{"compound": "Si2 adsorbed on the Mo(321) surface", "method": "rev-vdW-DF2", "remark": "an adsorbate's atoms are at most weakly bonded to each other", "shortest adsorbate-to-substrate Si–Mo bond distance [Å]": 2.53, "internal Si-Si bond length of the adsorbate [Å]": 2.65}